* β′-Eu2Mo3O12: r²SCAN valence band edge splitting ΔEv between spin channels 0.16 eV, absolute difference between majority- and minority-spin CBM energies 3.21 eV
* LaMgZn (space group Pmma, no. 51): r²SCAN incompressibility 41 GPa
* EuC10 (space group Im-3, no. 204): r²SCAN PDOS(EF) of europium 5d orbitals per eV per atom of Eu 0.075, PDOS(EF) of europium 4f orbitals per eV per atom of Eu 0.065, PDOS(EF) of carbon 2p orbitals per eV per atom of C 0.035
* KTlHg2Cl8 (space group P-1): r2SCAN+rVV10 occupied Hg 5d band center relative to the valence band maximum -5.35 eV, electron occupation of the 3p subshell per chlorine atom 5.5, occupied Cl 3p band center relative to the valence band maximum -1.42 eV
* SrFeP (space group P4/nmm, no. 129): r2SCAN+rVV10 Drude plasma frequency 1.95 eV, √⟨v_F²⟩ 2.65 ×10⁵ m/s, ρ0λ product 37.2 ×10⁻¹⁶ Ω m², lowest free-carrier plasma energy 1.80 eV, largest intraband plasma frequency 2.02 eV, ρλ product along the best axis 35.5 ×10⁻¹⁶ Ω m²
* Cr2NbSe6 (space group C2/m, no. 12): r2SCAN+rVV10 saturation magnetic polarisation Js 0.31 T, spin polarization of the density of states at the Fermi level 40 %
* BiMgRh2O6 (space group R3): r²SCAN atomic volume 11.4 Å^3/atom
* ordered ZrBr0.5Cl1.5 (space group P-6m2, no. 187): r2SCAN+rVV10 in-plane (ab) hole effective mass 0.46 m_e
* antiperovskite Dy3AlC: r²SCAN atomic volume 23.1 Å^3/atom
* MnFe4 (space group I4/m, no. 87): r²SCAN average partial charge on manganese by Bader partitioning 0.29 e, average partial charge on iron by Bader partitioning -0.07 e
* Rb2MnU3O11 (space group R-3c, no. 167): r2SCAN+U 11 component of the elastic stiffness tensor in Voigt notation 197 GPa, 12 component of the elastic stiffness tensor in Voigt notation 124 GPa, 13 component of the elastic stiffness tensor in Voigt notation 52.8 GPa, 33 component of the elastic stiffness tensor in Voigt notation 141 GPa, 44 component of the elastic stiffness tensor in Voigt notation 44.1 GPa, 14 component of the elastic stiffness tensor in Voigt notation -0.9 GPa
* Sc4MgCo3 (space group P4/mmm, no. 123): r²SCAN Drude plasma frequency 3.63 eV, √⟨v_F²⟩ 5.20 ×10⁵ m/s, ρ0λ product 21.7 ×10⁻¹⁶ Ω m², lowest free-carrier plasma energy 3.14 eV, largest intraband plasma frequency 3.85 eV, ρλ product along the best axis 19.0 ×10⁻¹⁶ Ω m²